Q: What does DFT-HSE06 give for O interstitial near the polar-face interfaces of SiO2 on 4H-SiC, model 3 (4.6 Å inside 4H-SiC at interface 1 with SiO2 (Si face, (0001)), bonds to 1 C plus 1 Si in the 0 charge state and to 3 Si in the -2 charge state) (remark: one site in one model; one charge is only metastable; this method missed its lab check)?
A: The transition level above valence band of 4H-SiC (0/-1) is 3.46 eV, the transition level below conduction band of 4H-SiC (0/-1) is -0.32 eV, the transition level above valence band of amorphous SiO2 (0/-1) is 5.92 eV and the transition level below conduction band of amorphous SiO2 (0/-1) is 1.55 eV.

Task: estimate the HISS result for a C vacancy near the interface of Al2O3 on 4H-SiC(0001) (5.9 Å into the 4H-SiC from interface 2, the C face, (000-1), of 4H-SiC against Al2O3, at a site bonded to 4 Si) (remark: one site in one model; the same calculation in HSE06 missed its lab check).
Answer: transition level above valence band of 4H-SiC (+2/+1) 1.93 eV, transition level above valence band of 4H-SiC (+1/0) 2.05 eV and transition level above valence band of 4H-SiC (0/-2) 3.23 eV